Calculated properties

compound; space group; case; method; frequency at 50% cumulative lattice thermal conductivity [cm⁻¹]; frequency at 90% cumulative lattice thermal conductivity [cm⁻¹]
ScGaCr2O6; R3; at 300 K; r²SCAN+U; 87; 223
LaY3Se6; P2_1/m; for T = 600 K; r²SCAN+rVV10; 45; 113
CaAg2O4; I4_1/a; for T = 600 K; r²SCAN; 65; 158
Ca2AgRuO6; R3; for T = 600 K; r²SCAN; 57; 155
RuSi4P4; P1; for T = 600 K; r²SCAN; 96; 183
Hf2Ni2InBi; I-42d; for T = 300 K; r²SCAN; 56; 109
Ba2CeSbO6; C2/m; for T = 300 K; r²SCAN+U; 83; 253
Ba2Sr2Fe4O11; Cmmm; for T = 600 K; r²SCAN+U; 62; 332
BaCuScTe2Se; Cmcm; for T = 600 K; r²SCAN+rVV10; 40; 108
Co5AlO8; R-3m; at 300 K; r²SCAN+U; 100; 260
PdP2; Pa-3; for T = 600 K; r²SCAN; 97; 166
β-TiBr3; -; for T = 600 K; r²SCAN+U+rVV10; 57; 221
SrBiVO5; P-1; for T = 300 K; r²SCAN; 38; 218
AlB2-type TaB2; -; for T = 300 K; r²SCAN; 114; 156
double perovskite Ba2InNbO6; -; for T = 300 K; r²SCAN; 85; 222
BaCuV2O7; Pnma; at 600 K; r²SCAN; 57; 337
K3ZrIr2O9; P6_3/mmc; for T = 600 K; r²SCAN; 65; 180
Rb3Fe2S4; Pnma; at 300 K; r²SCAN+rVV10; 29; 96
CaY2Si2S8; Cc; for T = 300 K; r²SCAN; 40; 137
CaCu2O4; I41/a; at 600 K; r²SCAN; 80; 180
K3CuS2; R-3c; for T = 300 K; r²SCAN+rVV10; 34; 85
BiFeSbO6; P-3; for T = 600 K; r²SCAN+U; 50; 195
Zn2GeAs4; Pnma; for T = 300 K; r²SCAN; 37; 80
CrGeNbO6; P4_2nm; for T = 600 K; r²SCAN+U; 101; 294